1. a-SiO2 with an OH site density of 4.1 sites/nm², reaction O-[C3H9Si]* + MoOCl4 → O-MoOCl3* + [C3H9Si]Cl at a full inhibitor layer of (dimethylamino)trimethylsilane (bound by SiMe3(NMe2) + H* → SiC3H9* + C2H7N; 2.8 per nm²), less one molecule per cell,, lateral cell area: 1.45 nm²: r2SCAN+rVV10 (remark: not checked against measurements; from a constrained structure, not a true saddle; one patch of a glass that a learned potential made; the slab has a lower form) transition-state energy (relative to the separated reactants) 1.39 eV, activation barrier (from the adsorbed state) 2.02 eV
2. bare Ru(0001), reaction Ru(tmm)(CO)3 → C7H5O3Ru* + H* (by C-H scission; Ru(tmm)(CO)3 = tricarbonyl(trimethylenemethane)ruthenium) at a full inhibitor layer of thiophene (bound by thiophene → C4H4S*; 2.5 per nm²), 1.57 nm² cell: optB88-vdW//r2SCAN+rVV10 (remark: not checked against measurements) transition-state energy (relative to the separated reactants) 0.42 eV, activation barrier (from the adsorbed state) 1.32 eV, shift of the transition-state energy by the inhibitor (inhibited less uninhibited surface, each at its best site) 3.15 eV, reaction energy (from the separated reactants to the adsorbed products) 0.11 eV
3. W(110) (clean surface), reaction MoO2(acac)2 → MoO(acac)2* + O* (MoO2(acac)2 = bis(acetylacetonato)dioxomolybdenum), lateral cell area: 1.48 nm²: RPBE//r2SCAN+rVV10 (remark: r2SCAN+rVV10 missed its lab check on barriers; a higher saddle may lie on the way; other bonds change too; the saddle may be that of another motion) transition-state energy (relative to the separated reactants) -2.16 eV, largest barrier from a minimum on the path itself 0.10 eV
4. amorphous Al2O3 with 7.2 F per nm², reaction MoOCl4 → MoOCl3* + Cl*, 1.11 nm² cell: r2SCAN+rVV10 (remark: this method missed its lab check on barriers; one patch of a glass that a learned potential made; the slab has a lower form) transition-state energy (relative to the separated reactants) -0.78 eV
5. a-Si3N4 with an areal density of 4.3 per nm² for NH2 and 4.3 per nm² for NH, reaction [C2H3O2]* + Mo(C6H6)2 → [C2H3O2]Mo(C6H6)* + C6H6 at a full inhibitor layer of acetic acid (bound by AcOH + NH2* → C2H3O2* + NH3; 4.3 per nm²), lateral cell area: 1.16 nm²: HSE06-D3(BJ)//r2SCAN+rVV10 (remark: not checked against measurements; a structure isn't fully relaxed; from a constrained structure, not a true saddle; its edge-sharing tetrahedra may be unusually reactive; one patch of a glass that a learned potential made; the slab has a lower form; the true top may be higher) transition-state energy (relative to the separated reactants) 0.09 eV
6. TiN (100), bare, reaction RuCp2 → C10H9Ru* + H* (by C-H scission, on the surface's metal atoms; RuCp2 = bis(cyclopentadienyl)ruthenium) at a full inhibitor layer of trimethoxy(propyl)silane (bound by Si(nPr)(OMe)3 → SiC5H13O2* + CH3O*; 1.7 per nm²), less one molecule per cell,, lateral cell area: 1.78 nm²: rev-vdW-DF2//r2SCAN+rVV10 (remark: not checked against measurements; from a constrained structure, not a true saddle) transition-state energy (relative to the separated reactants) -0.03 eV, activation barrier (from the adsorbed state) 0.72 eV, shift of the transition-state energy by the inhibitor (inhibited less uninhibited surface, each at its best site) -0.86 eV
7. amorphous HfO2 with 6.7 OH per nm², reaction O-H* + HfCp(NMe2)3 → O-Hf(C5H5)(NMe2)2* + HNMe2 (HfCp(NMe2)3 = (cyclopentadienyl)tris(dimethylamido)hafnium) at a full inhibitor layer of butylphosphonic acid (bound by BuPO3H2 + OH* → PC4H10O3* + H2O; 3.3 per nm²), 1.19 nm² cell: rev-vdW-DF2//r2SCAN+rVV10 (remark: not checked against measurements; from a constrained structure, not a true saddle; one patch of a glass that a learned potential made) transition-state energy (relative to the separated reactants) 4.24 eV, activation barrier (from the adsorbed state) 5.03 eV, shift of the transition-state energy by the inhibitor (inhibited less uninhibited surface, each at its best site) 5.65 eV
8. bare Cu(111), reaction Ru(tmm)(CO)3 → Ru(tmm)(CO)2* + CO* (Ru(tmm)(CO)3 = tricarbonyl(trimethylenemethane)ruthenium) at a full inhibitor layer of acetylacetone (enol) (bound by Hacac → C5H7O2* + ½ H2; 2.7 per nm²), less one molecule per cell,, 1.48 nm² cell: optB88-vdW//r2SCAN+rVV10 (remark: not checked against measurements; an unconfirmed saddle; the inhibitors move aside, over an unknown barrier) transition-state energy (relative to the separated reactants) -0.05 eV, activation barrier (from the adsorbed state) 0.53 eV, shift of the transition-state energy by the inhibitor (inhibited less uninhibited surface, each at its best site) -0.01 eV
9. non-crystalline silicon oxycarbide containing 9 atom % C but no H (simulation cell Si42C10O64), reaction Si-O + NH3 → Si-NH2 + H-O of one molecule with one Si-O bond, for one representative 1.61 Å Si–O bond, attacked Si coordinated by 4 O, leaving O by 2 Si, Si–O–Si angle 129°: PBE0-D3(BJ) on r2SCAN+rVV10 geometries (remark: barely checked against measurements; the glass is a bond-switching model; probably about 0.2 eV too low, to judge by coupled cluster on molecules; the attacked bond doesn't fully break) transition-state energy (relative to the free gas and the empty glass) 1.68 eV, activation barrier (from the molecule's lowest state beside the bond) 2.11 eV
10. amorphous WO3 with 4.1 OH/nm² (model of the native oxide on W), reaction O-H* + Ru(EtCp)2 → O-Ru(EtCp)* + EtCpH (Ru(EtCp)2 = bis(ethylcyclopentadienyl)ruthenium) at a full inhibitor layer of butylphosphonic acid (bound by BuPO3H2 + OH* → PC4H10O3* + H2O; 1.4 per nm²), less one molecule per cell,, lateral cell area: 1.46 nm²: r2SCAN+rVV10 (remark: not checked against measurements; from a constrained structure, not a true saddle; one patch of a glass that a learned potential made) transition-state energy (relative to the separated reactants) -0.24 eV, activation barrier (from the adsorbed state) 1.13 eV, shift of the transition-state energy by the inhibitor (inhibited less uninhibited surface, each at its best site) -0.11 eV
11. a-MoO3 surface (4.1 OH nm⁻²) representing the native oxide of molybdenum, reaction [C4H9O3P]H* + HfCl4 → [C4H9O3P]HfCl3* + HCl at a full inhibitor layer of butylphosphonic acid (bound by BuPO3H2 + OH* → PC4H10O3* + H2O; 3.4 per nm²), lateral cell area: 1.46 nm²: ωB97M-V//r2SCAN+rVV10 (remark: not checked against measurements; from a constrained structure, not a true saddle; one patch of a glass that a learned potential made) transition-state energy (relative to the separated reactants) -1.17 eV
12. Cu2O(100) with 5.6 bridging OH/nm² (model of native copper oxide), reaction [C4H9O3P]H* + HfCl4 → [C4H9O3P]HfCl3* + HCl at a full inhibitor layer of butylphosphonic acid (bound by BuPO3H2 + OH* → PC4H10O3* + H2O; 5.6 per nm²), lateral cell area: 1.43 nm²: r2SCAN+rVV10 (remark: not checked against measurements; from a constrained structure, not a true saddle) transition-state energy (relative to the separated reactants) 4.09 eV, activation barrier (from the adsorbed state) 4.41 eV
13. hydroxylated monoclinic ZrO2(-111), with 4.5 bridging OH per nm², reaction O-H* + Hf(OtBu)4 → O-Hf(OtBu)3* + tBuOH (Hf(OtBu)4 = tetrakis(tert-butoxo)hafnium), 1.33 nm² cell: HSE06-D3(BJ)//r2SCAN+rVV10 (remark: r2SCAN+rVV10 missed its lab check on barriers) transition-state energy (relative to the separated reactants) -2.36 eV
14. amorphous Si28B6P4O75 (BPSG, 3 B : 2 P : 14 Si), reaction B-O + HCl → B-Cl + H-O of one molecule with one B-O bond, for cleavage of one typical 1.36 Å bond between the B under attack (bound to 3 O) and the departing O (bound to 1 B and 1 Si, bond angle 137°): r2SCAN+rVV10 (remark: barely checked against measurements; the glass is a bond-switching model; probably about 0.2 eV too low, to judge by coupled cluster on molecules; the attacked bond doesn't fully break) transition-state energy (relative to the free gas and the empty glass) 1.16 eV, activation barrier (from the molecule's lowest state beside the bond) 1.29 eV
15. bare C54-TiSi2(001), reaction Ru(tmm)(CO)3 → Ru(tmm)(CO)2* + CO* (Ru(tmm)(CO)3 = tricarbonyl(trimethylenemethane)ruthenium) at a full inhibitor layer of 3-hexyne (bound by hexyne → C6H9* + H*; 2.6 per nm²), 1.57 nm² cell: optB88-vdW//r2SCAN+rVV10 (remark: not checked against measurements; an unconfirmed saddle; the slab has a lower form) transition-state energy (relative to the separated reactants) 0.86 eV, activation barrier (from the adsorbed state) 1.39 eV, shift of the transition-state energy by the inhibitor (inhibited less uninhibited surface, each at its best site) 3.04 eV
16. a-SiCN:H with 21 at.% H (modeled as Si46N32C26H28), reaction Si-C + NH3 → Si-NH2 + H-C of one molecule with one Si-C bond, minimum encountered when sampling such bonds: PBE0-D3(BJ) on r2SCAN+rVV10 geometries (remark: barely checked against measurements; the glass is a bond-switching model; this glass's gap and easiest reactions may be those of defects; probably about 0.2 eV too low, to judge by coupled cluster on molecules) transition-state energy (relative to the free gas and the empty glass) 0.19 eV
17. non-crystalline SiO2 with 1 mol of OH per 6 mol of Si (simulation cell Si36O75H6), reaction Si-OH + H2O → Si-OH + H2O of one molecule with one Si-OH bond, avg. over 3 typical bond sites: r2SCAN+rVV10 (remark: barely checked against measurements; the glass is a bond-switching model; probably about 0.2 eV too low, to judge by coupled cluster on molecules) transition-state energy (relative to the free gas and the empty glass) 0.88 eV
18. amorphous SiN:H network in which H makes up 20% of the atoms (Si44N62H26 cell), reaction Si-H + H2S → Si-SH + H2 of one molecule with one Si-H bond, at one Si–H bond of length 1.48 Å chosen for a low saddle-point energy, with nearest neighbours 1 H and 3 N for the attacked atom and 1 Si for the leaving atom: rev-vdW-DF2 on r2SCAN+rVV10 geometries (remark: barely checked against measurements; the glass is a bond-switching model; other bonds change too; probably about 0.2 eV too low, to judge by coupled cluster on molecules) transition-state energy (relative to the free gas and the empty glass) 1.05 eV, activation barrier (from the molecule's lowest state beside the bond) 1.85 eV
19. FSG (SiOF) with 7 at.% F (modeled as Si36F8O68), reaction Si-O + H2O → Si-OH + H-O of one molecule with one Si-O bond, avg. over 3 typical bond sites: r2SCAN+rVV10 (remark: barely checked against measurements; the glass is a bond-switching model; probably about 0.2 eV too low, to judge by coupled cluster on molecules) transition-state energy (relative to the free gas and the empty glass) 1.28 eV, activation barrier (from the molecule's lowest state beside the bond) 1.52 eV
20. a-Ta2O5 with an OH site density of 4.7 sites/nm², reaction [C2H5O]* + MoCl5 → Cl* + [C2H5O]MoCl4 at a full inhibitor layer of ethanol (bound by EtOH + OH* → C2H5O* + H2O; 4.7 per nm²), lateral cell area: 1.27 nm²: HSE06-D3(BJ)//r2SCAN+rVV10 (remark: not checked against measurements; a higher saddle may lie on the way; from a constrained structure, not a true saddle; one patch of a glass that a learned potential made; the products lie above the transition state; the slab has a lower form; the top may be a constrained point on the way into the layer) transition-state energy (relative to the separated reactants) -0.58 eV